Calculated properties

MACE-MPA-0 (machine-learned potential) run on Ru3Co5 (Pmm2) finished: bulk modulus = 229 GPa
DFT (PBE) run on La2IrSn4 (Amm2), +1% (010) biaxial strain finished: density of states within about 0.2 eV of the Fermi level = 0.577 states/eV per atom, energy relative to the unstrained cell = 1.777 meV/atom, mean in-plane stress, positive in tension = 1.054 GPa